We ran DFT-r2SCAN on wurtzite-type ZnS with magnesium substituted on 33.3% of the cation sites (stress-free, one quasi-random Zn32Mg16S48 cell, uniform polarization reversal through the layered hexagonal structure) (remark: not checked against measurements) and found that its polarization switching barrier is 259.8 meV per formula unit and its end-point energy difference of the switching path (final minus initial) at fixed dopant arrangement is 0.1 meV per formula unit.
When Si on Hf's site next to Zr on Hf's site in monoclinic HfO2 [P21/c] (charge -1, spin 1/2, about C1 symmetry, nucleus: O with 1 Si at 1.70 Å, 1 Hf at 2.12 Å and 1 Zr at 2.14 Å, 1.7 Å from the atom with the most spin) is calculated with r²SCAN on HSE06 geometries, the electric quadrupole interaction constant eQV_zz/h of O-17 is 2.27 MHz and the site spin magnetisation (Voronoi-cell integration) is 0.043 electrons.
We ran rev-vdW-DF2 on WOCl4 adsorbed on the silicon-terminated (112) face of tetragonal WSi2 already covered with 12.1 oxygen atoms per square nanometer (1.24 nm² cell) (remark: the surface itself rearranges; it may split as it lands; may include a further rebuilding of the surface) and found that its q_ads (Bader) is -0.82 e, its adsorbate-induced work function change is -0.19 eV and its top harmonic vibrational frequency of the adsorbed species is 760 cm-1.
When an O atom (bonded to 3 In at 2.03 to 2.16 Å; 3.0 Å from the defect's centre; 4.2 Å into the amorphous In2O3 from the interface) at an O vacancy (charge 0; 1.3 Å into the amorphous In2O3 from the interface) in a stack of HfO2 on In2O3 (both amorphous) is calculated with r²SCAN ΔSCF on HSE06 geometries (remark: atoms' shifts narrowly missed their lab check; one small model of the interface), the change in the same atom's O 1s binding energy on introducing the defect is 0.02 eV.